First-principles data

## amorphous In-Ga-Zn-O (In:Ga:Zn = 4:2:3), In atom (with a share of the trapped electrons; neighbours O at 2.06, 2.24 and 2.29 Å; H at 2.13 Å; nearest metal In at 2.75 Å; 1.7 Å from the defect) at an O vacancy holding one H (charge -1; as H on metal; the missing O was bonded to 3 In; nearest metals In at 1.7 Å, In at 2.1 Å, In at 2.3 Å, Ga at 3.0 Å and Zn at 3.1 Å)
HSE06 ΔSCF on r²SCAN geometries results
remark: not checked against measurements; a learned potential made the glass; it may ionize in a larger cell; metals trap two of the electrons, and in HSE06 such forms are almost never as stable as charge +1; without the cell's charged background, about 0.2 eV higher per unit of positive charge
ΔBE(In 3d) relative to the In mean in the defect-free film: -0.41 eV

## InGaZnO4 (amorphous, low density, 5.53 g/cm³), In atom (neighbours O at 2.04, 2.05, 2.06, 2.15 and 2.62 Å; nearest metal In at 3.15 Å; 2.63 Å from the defect) at interstitial H (charge +1; as a hydroxyl; nearest metals Zn at 2.3 Å, Ga at 2.5 Å, In at 2.6 Å, Zn at 2.8 Å and In at 2.9 Å)
LAK ΔSCF on r²SCAN geometries results
remark: not checked against measurements; a learned potential made the glass; without the cell's charged background, about 0.2 eV higher per unit of positive charge
ΔBE(In 3d) relative to the In mean in the defect-free film: 0.61 eV

## amorphous In-Ga-Zn-O (In:Ga:Zn = 2:1:1), In atom (with a share of the trapped electrons; neighbours O at 2.13, 2.28, 2.32 and 2.37 Å; nearest metal Ga at 2.81 Å; 1.89 Å from the defect) at an O vacancy (charge 0; the missing O was bonded to 2 In and 1 Ga; nearest metals Ga at 1.6 Å, In at 1.9 Å, In at 2.6 Å, Zn at 2.7 Å and Zn at 2.9 Å)
r²SCAN ΔSCF results
remark: not checked against measurements; a learned potential made the glass
ΔBE(In 3d) relative to the In mean in the defect-free film: -0.03 eV

## amorphous In-Ga-Zn-O (In:Ga:Zn = 5:1:3), In atom (with a share of the trapped electrons; neighbours O at 2.07, 2.22, 2.23, 2.36 and 2.42 Å; nearest metal In at 3.01 Å; 2.06 Å from the defect) at an O vacancy (charge 0; the missing O was bonded to 4 In; nearest metals In at 1.7 Å, In at 1.9 Å, In at 2.1 Å, In at 2.6 Å and Zn at 3.2 Å)
r²SCAN ΔSCF results
remark: not checked against measurements; a learned potential made the glass; it may ionize in a larger cell
ΔBE(In 3d) relative to the In mean in the defect-free film: -0.28 eV

## amorphous In-Ga-Zn-O (In:Ga:Zn = 10:1:1), In atom (with a share of the trapped electrons; neighbours O at 2.13, 2.14, 2.35 and 2.55 Å; nearest metal In at 2.91 Å; 5.1 Å from the defect) at an O vacancy holding one H (charge -1; as H on metal; the missing O was bonded to 4 In; nearest metals In at 2.2 Å, In at 2.2 Å, In at 2.2 Å, In at 2.3 Å and In at 3.6 Å)
r²SCAN ΔSCF results
remark: not checked against measurements; a learned potential made the glass; it may ionize in a larger cell; metals trap two of the electrons, and in HSE06 such forms are almost never as stable as charge +1; without the cell's charged background, about 0.2 eV higher per unit of positive charge
ΔBE(In 3d) relative to the In mean in the defect-free film: -0.44 eV

## In-Zn-O in the amorphous phase (In:Zn at. ratio 5:1), In atom (with a share of the trapped electrons; neighbours O at 2.16, 2.18, 2.26, 2.33 and 2.62 Å; nearest metal In at 2.76 Å; 2.53 Å from the defect) at interstitial H (charge -1; as a hydroxyl; nearest metals In at 2.5 Å, In at 2.6 Å, In at 2.6 Å, In at 2.7 Å and In at 3.0 Å)
LAK ΔSCF on r²SCAN geometries results
remark: not checked against measurements; a learned potential made the glass; it may ionize in a larger cell; metals trap two of the electrons, and in HSE06 such forms are almost never as stable as charge +1; includes a lasting rearrangement of the glass; without the cell's charged background, about 0.2 eV higher per unit of positive charge
ΔBE(In 3d) relative to the In mean in the defect-free film: -0.40 eV

## amorphous In-Ga-Zn-O (In:Ga:Zn = 2:1:2), In atom (neighbours O at 2.02, 2.10, 2.20, 2.37 and 2.42 Å; nearest metal Zn at 3.15 Å; 2.07 Å from the defect) at an O vacancy (charge +2; the missing O was bonded to 2 In and 1 Zn; nearest metals In at 2.1 Å, In at 2.4 Å, Zn at 2.7 Å, Ga at 3.1 Å and Zn at 3.4 Å)
HSE06 ΔSCF on r²SCAN geometries results
remark: not checked against measurements; a learned potential made the glass; without the cell's charged background, about 0.2 eV higher per unit of positive charge
ΔBE(In 3d) relative to the In mean in the defect-free film: 0.80 eV

## In-Ga-O in the amorphous phase (In:Ga at. ratio 1:2), In atom (with a share of the trapped electrons; neighbours O at 2.11, 2.14 and 2.20 Å; nearest metal Ga at 2.69 Å; 3.51 Å from the defect) at interstitial H (charge -1; as a hydroxyl; nearest metals Ga at 2.5 Å, In at 2.6 Å, Ga at 2.6 Å, In at 2.8 Å and Ga at 2.9 Å)
HSE06 ΔSCF on r²SCAN geometries results
remark: not checked against measurements; a learned potential made the glass; metals trap two of the electrons, and in HSE06 such forms are almost never as stable as charge +1; includes a lasting rearrangement of the glass; without the cell's charged background, about 0.2 eV higher per unit of positive charge
ΔBE(In 3d) relative to the In mean in the defect-free film: -0.07 eV

## a-HfO2/a-In2O3 stack, In atom (bonded to 6 O at 2.09 to 2.38 Å; 5.1 Å into the amorphous In2O3 from the interface) in a stack
HSE06 ΔSCF results
remark: atoms' shifts narrowly missed their lab check; one small model of the interface
indium 3d binding energy minus its average over the interior of the amorphous In2O3 layer: -0.31 eV

## amorphous In-Ga-Zn-O (In:Ga:Zn = 1:2:1), In atom (with a share of the trapped electrons; neighbours O at 2.15, 2.17 and 2.18 Å; H at 2.43 Å; nearest metal Ga at 2.68 Å; 1.63 Å from the defect) at an O vacancy holding one H (charge -1; as H on metal; the missing O was bonded to 1 In and 2 Ga; nearest metals In at 1.6 Å, Ga at 1.7 Å, Ga at 2.0 Å, Zn at 3.4 Å and In at 3.8 Å)
r²SCAN ΔSCF results
remark: not checked against measurements; a learned potential made the glass; metals trap two of the electrons, and in HSE06 such forms are almost never as stable as charge +1; without the cell's charged background, about 0.2 eV higher per unit of positive charge
ΔBE(In 3d) relative to the In mean in the defect-free film: -0.45 eV

## amorphous In-Ga-Zn oxide (In:Ga:Zn = 1:3:2), In atom (neighbours O at 2.08, 2.10, 2.11, 2.16, 2.25 and 2.28 Å; nearest metal In at 3.08 Å), defect-free, quenched sample 3
LAK ΔSCF on r²SCAN geometries results
remark: not checked against measurements; a learned potential made the glass
ΔBE(In 3d) relative to the In mean in the defect-free film: -0.52 eV

## amorphous In-Ga-Zn-O (In:Ga:Zn = 2:2:1), In atom (with a share of the trapped electrons; neighbours O at 2.15, 2.17 and 2.36 Å; nearest metal Ga at 2.69 Å; 3.96 Å from the defect) at interstitial H (charge -1; as a hydroxyl; nearest metals Zn at 2.5 Å, Ga at 2.5 Å, In at 2.7 Å, Ga at 2.8 Å and Ga at 2.8 Å)
HSE06 ΔSCF on r²SCAN geometries results
remark: not checked against measurements; a learned potential made the glass; metals trap two of the electrons, and in HSE06 such forms are almost never as stable as charge +1; without the cell's charged background, about 0.2 eV higher per unit of positive charge
ΔBE(In 3d) relative to the In mean in the defect-free film: -0.01 eV